Calculated properties

We ran r²SCAN+rVV10 on CsUOBr4 in C2/m and found that its nearest neighbours (U–O) is 2.06 Å, its nearest neighbours (U–Br) is 2.72 Å and its nearest neighbours (Cs–Br) is 3.60 Å. When C$_{30}$H$_{34}$P$_{2}$S$_{2}$ in P1 is calculated with r²SCAN+rVV10, the mean Bader basin volume (C) is 10.6 Å³, the mean Bader basin volume (H) is 6.8 Å³, the mean Bader basin volume (P) is 7.3 Å³ and the mean Bader basin volume (S) is 36.6 Å³.